First-principles data

PBEsol+DMFT run on TiPt2Al [P4/mmm], -1% biaxial strain in the (001) plane finished: highest long-lived on-site d-electron moment in the paramagnetic (PM) phase = 0.278 Bohr magnetons, maximum equal-time d-shell moment = 1.633 Bohr magnetons, ratio of the quasiparticle effective mass to the band mass = 1.195
PBEsol+DMFT run on TaCo4Ga3 [I4/mmm] finished: highest long-lived on-site d-electron moment in the paramagnetic (PM) phase = 0.363 Bohr magnetons, maximum equal-time d-shell moment = 1.413 Bohr magnetons, ratio of the quasiparticle effective mass to the band mass = 1.659
PBEsol+DMFT run on Y2Ir2Co [Immm] finished: highest long-lived on-site d-electron moment in the paramagnetic (PM) phase = 1.043 Bohr magnetons, maximum equal-time d-shell moment = 1.682 Bohr magnetons, ratio of the quasiparticle effective mass to the band mass = 2.446
PBEsol+DMFT run on YFe2N6 [P6/mmm] finished: highest long-lived on-site d-electron moment in the paramagnetic (PM) phase = 0.102 Bohr magnetons, maximum equal-time d-shell moment = 1.566 Bohr magnetons, ratio of the quasiparticle effective mass to the band mass = 1.167
PBEsol+DMFT run on Rh3Ni [R-3m], on the lattice of Co3Ni finished: highest long-lived on-site d-electron moment in the paramagnetic (PM) phase = 0.152 Bohr magnetons, maximum equal-time d-shell moment = 1.265 Bohr magnetons, ratio of the quasiparticle effective mass to the band mass = 1.313
PBEsol+DMFT run on MnFeGe2 [P4/mmm], -0.75% biaxial strain in the (100) plane finished: highest long-lived on-site d-electron moment in the paramagnetic (PM) phase = 0.706 Bohr magnetons, maximum equal-time d-shell moment = 2.033 Bohr magnetons, ratio of the quasiparticle effective mass to the band mass = 1.655
PBEsol+DMFT run on PtPd3Ni4 [I4/mmm], -3% biaxial strain in the (001) plane finished: highest long-lived on-site d-electron moment in the paramagnetic (PM) phase = 0.451 Bohr magnetons, maximum equal-time d-shell moment = 1.050 Bohr magnetons, ratio of the quasiparticle effective mass to the band mass = 2.111
PBEsol+DMFT run on MnPdNiGa [I-4m2], -1% biaxial strain in the (001) plane finished: highest long-lived on-site d-electron moment in the paramagnetic (PM) phase = 3.567 Bohr magnetons, maximum equal-time d-shell moment = 3.711 Bohr magnetons
PBEsol+DMFT run on TaPd2In [P4/mmm] finished: highest long-lived on-site d-electron moment in the paramagnetic (PM) phase = 0.009 Bohr magnetons, maximum equal-time d-shell moment = 0.796 Bohr magnetons, ratio of the quasiparticle effective mass to the band mass = 1.014
PBEsol+DMFT run on CoNiCu3 [Imm2], at 10 GPa finished: highest long-lived on-site d-electron moment in the paramagnetic (PM) phase = 1.038 Bohr magnetons, maximum equal-time d-shell moment = 1.602 Bohr magnetons, ratio of the quasiparticle effective mass to the band mass = 2.612
PBEsol+DMFT run on TiCo2Sn [P4/mmm], -1% biaxial strain in the (001) plane finished: highest long-lived on-site d-electron moment in the paramagnetic (PM) phase = 0.430 Bohr magnetons, maximum equal-time d-shell moment = 1.599 Bohr magnetons, ratio of the quasiparticle effective mass to the band mass = 1.694
PBEsol+DMFT run on Hf3Nb3N4O6 [Amm2] finished: highest long-lived on-site d-electron moment in the paramagnetic (PM) phase = 0.339 Bohr magnetons, maximum equal-time d-shell moment = 1.575 Bohr magnetons, ratio of the quasiparticle effective mass to the band mass = 1.248
PBEsol+DMFT run on Mn3Si [Pm-3n] finished: highest long-lived on-site d-electron moment in the paramagnetic (PM) phase = 0.805 Bohr magnetons, maximum equal-time d-shell moment = 2.102 Bohr magnetons, ratio of the quasiparticle effective mass to the band mass = 1.930
PBEsol+DMFT run on MnFeZrGe2 [I-4m2], +2% biaxial strain in the (110) plane finished: highest long-lived on-site d-electron moment in the paramagnetic (PM) phase = 2.694 Bohr magnetons, maximum equal-time d-shell moment = 3.041 Bohr magnetons
PBEsol+DMFT run on Rb2MnI4 [I4/mmm] (remark: not the ground state) finished: highest long-lived on-site d-electron moment in the paramagnetic (PM) phase = 4.834 Bohr magnetons, maximum equal-time d-shell moment = 4.851 Bohr magnetons
PBEsol+DMFT run on Ti2Cr2N3 [I4/mmm], +4.5% shear strain between [110] and [001] finished: highest long-lived on-site d-electron moment in the paramagnetic (PM) phase = 1.203 Bohr magnetons, maximum equal-time d-shell moment = 2.280 Bohr magnetons, ratio of the quasiparticle effective mass to the band mass = 2.330